Computed values

r²SCAN gives the Co_i[0] defect in tetragonal Ni2CoS4 (space group I41/amd, No. 141) (28 atoms/cell) a mean density of states in a window of roughly ±0.4 eV centred on E_F of 0.472 states/eV per atom.
LDA (VWN) gives the Zn_Si defect (next to 6 Si, 2 Ta, 1 Ti and 3 W) in orthorhombic TaW2TiSi4 (space group Pmm2, No. 25) (25% Zn-doped) a mean density of states in a window of roughly ±0.4 eV centred on E_F of 0.611 states/eV per atom.
r²SCAN gives a neutral Ru vacancy in RuCoAl2 (space group P4/mmm) (32-atom cell) a mean density of states in a window of roughly ±0.4 eV centred on E_F of 0.479 states/eV per atom.
GGA-PBEsol predicts that the Mo_Fe defect in monoclinic Ni3FeB4 (space group Pm, No. 6) (1 of 4 replaced) has a mean density of states in a window of roughly ±0.4 eV centred on E_F of 0.408 states/eV per atom, a spin polarization P close to the Fermi level of -5.08 %, a net spin magnetization integrated over the cell of 1.562 Bohr magnetons and a maximum local spin moment of 0.715 Bohr magnetons.